Simulation summary

Task: estimate the DFT-PBEsol result for Zn2Cd2MgO5 [P1, triclinic] (P1 order) (remark: doubtful).
Answer: reciprocal of the direction-averaged inverse hole effective mass 0.336 mₑ